Crystal & Space group & System & Functional & Mean NN distance [Å] & Shortest Ca nearest-neighbour distance [Å] & Longest Ca–neighbour distance in the first coordination sphere [Å] \\
\hline
cubic CaSiO3 perovskite & Pm-3m & -2.25% biaxial strain in the (001) plane, other dimensions held & HSE & 1.897 & 2.467 & 2.496 \\